| formula | symmetry | case | method | remark | result | measured |
|---|---|---|---|---|---|---|
| HgPdTeO6 | P-31c, #163 | - | r2SCAN+rVV10 | - | net magnetic moment μ 0.00 μ_B/atom | - |
| Cs2HfO3 | Cmcm | - | DFT-r2SCAN | - | mass density 6.33 g/cm3; formation energy with respect to competing phases -71 meV per atom; E_coh per atom 5.40 eV per atom | - |
| RbCO2F | P21/m | - | DFT-r2SCAN | - | modulus of elasticity in shear 5 GPa; modulus of elasticity in tension 14 GPa | - |
| Ba2Mg3H10 | C2/m, #12 | - | DFT-r2SCAN | - | net magnetic moment μ 0.00 μ_B/atom | - |
| Dy6CoTe2 | Amm2, #38 | - | DFT-r2SCAN | - | mass density 9.06 g/cm3; formation energy with respect to competing phases 17 meV per atom; DOS at the Fermi level 0.73 per eV per atom | - |
| Ti5FeSb2 | I4/mcm, #140 | - | DFT-r2SCAN | the magnetic order is undecided | maximum local moment m_max 2.29 μB; net magnetization 0.21 T; abs((N_↑ − N_↓)/(N_↑ + N_↓)) at E_F 17 %; E(lowest non-FM order) − E(FM) 2 meV per magnetic atom | - |
| Mg2ZnS3 | Cmc21 | - | DFT-HSE06 | - | calculated band-gap energy 4.23 eV | - |
| α-BeH2 | Ibam | - | r2SCAN+rVV10 | - | enthalpy of formation -0.10 eV per atom | BeH2 (phase not stated): formation enthalpy = -19 kJ/mol (298 K) |
| CoPd | P4/mmm | - | r2SCAN with spin-orbit coupling in second variation | - | r2SCAN orbital moment on the atom with the largest magnetic moment 0.093 μB | - |
| Cs2CoF5 | P4/mmm, #123 | - | DFT-HSE06 | - | calculated min. direct gap 4.12 eV; mass density 3.94 g/cm3; formation energy with respect to competing phases -20 meV per atom | - |
| LiCdPS4 | I-4 | (301) surface | DFT-r2SCAN | - | surface energy per unit area 0.30 J/m2 | - |
| GdPdZn | Pnma, #62 | - | DFT-r2SCAN | - | mass density 9.22 g/cm3; formation energy with respect to competing phases -45 meV per atom; E_coh per atom 3.92 eV per atom; DOS at the Fermi level 0.60 per eV per atom | - |
| Fe3Co | P-6m2, #187 | - | DFT-r2SCAN | - | maximum local moment m_max 2.84 μB; net magnetization 2.49 T; abs((N_↑ − N_↓)/(N_↑ + N_↓)) at E_F 73 %; E(lowest non-FM order) − E(FM) 45.3 meV per magnetic atom | Fe3Co (phase not stated): saturation magnetisation = 2.504 T (298 K) |
| Zn2(BO3)(OH) | P21, #4 | - | r2SCAN+rVV10 | - | volume per atom 11.1 Å3/atom | - |
| VBO4 | I-4, #82 | - | r2SCAN+rVV10 | - | volume per atom 13.3 Å3/atom | - |
| ScNbSi | P4/nmm, #129 | - | DFT-r2SCAN | - | mass density 4.93 g/cm3; formation energy with respect to competing phases 0 meV per atom; E_coh per atom 5.74 eV per atom; DOS at the Fermi level 0.47 per eV per atom | - |
| C14 MgCo2 | P63/mmc, #194 | - | DFT-r2SCAN | - | bulk elastic modulus 123 GPa | - |
| Cs2Te2 | Pbam, #55 | - | r2SCAN+rVV10 | - | net magnetic moment μ 0.00 μ_B/atom | - |
| Rb2Na4Ni2O5 | Pnnm, #58 | - | r2SCAN+rVV10 | - | volume per atom 15.6 Å3/atom | - |
| CsAlS2 | I4/mcm, #140 | - | AFQMC on cohesion (against r2SCAN) | - | ΔE_coh (AFQMC − DFT) 0.10 eV per atom | - |
| (111)-oriented Lu6Ge4O17 surface | P2/c, #13 | - | DFT-r2SCAN | - | surface energy per unit area 1.27 J/m2 | - |
| (231)-oriented MnIr4 surface | I4/m, #87 | - | DFT-r2SCAN | - | work function φ 4.84 eV | - |
| (01-15)-oriented CdInSbTe surface | R3m, #160 | - | r2SCAN+rVV10 | may be polar | surface energy per unit area 0.60 J/m2 | - |
| CF-type CaAl2O4 | - | - | r2SCAN+rVV10 | - | bulk elastic modulus 209 GPa | - |
| YMnNi4 | F-43m, #216 | - | DFT-r2SCAN | - | net magnetic moment μ 0.94 μ_B/atom | - |
| Ru2O5 | C2/c, #15 | double counting: following, kelvin: 600 | r2SCAN+DMFT at 600 K, paramagnetic | - | paramagnetic DMFT band gap 0.0 eV; mass enhancement m*/m from DFT+DMFT 1.29 | - |
| In2VSe4 | P-3m1, #164 | - | r2SCAN+rVV10 | - | mass density 5.35 g/cm3; formation energy with respect to competing phases 9 meV per atom; E_coh per atom 3.79 eV per atom | - |
| Sc4FeAl3 | P4/mmm | - | r2SCAN+DMFT at 600 K with a fixed double counting, paramagnetic | - | paramagnetic DMFT band gap 0.0 eV; mass enhancement m*/m from DFT+DMFT 1.03; linear specific-heat coefficient γ (DMFT, per f.u.) 6.9 mJ/(mol K²); highest DMFT-calculated instantaneous local moment along the quantization axis 1.58 μB; largest screened local moment along one axis from paramagnetic DMFT 0.06 μB | - |
| CaSc2O | R-3m, #166 | - | DFT-r2SCAN | - | enthalpy of formation -1.39 eV per atom | - |
| ScHfSi2 | P21/m, #11 | - | DFT-r2SCAN | - | mass density 6.68 g/cm3; formation energy with respect to competing phases 19 meV per atom; E_coh per atom 5.78 eV per atom; DOS at the Fermi level 0.44 per eV per atom | - |
| (001)-oriented spinel Cu2GeO4 surface | I41/amd, #141 | - | DFT-r2SCAN | - | surface energy per unit area 1.23 J/m2 | - |
| ZnHfN2 | P3m1 | - | DFT-r2SCAN | - | net magnetic moment μ 0.00 μ_B/atom | - |